Computed values

CsAc2CuSe4 (cesium actinium copper selenide) (Cmcm) by r²SCAN+rVV10 => V/N 32 Å³ per atom
SnI2F2 (Cmce) by r²SCAN+rVV10 => V/N 28 Å³ per atom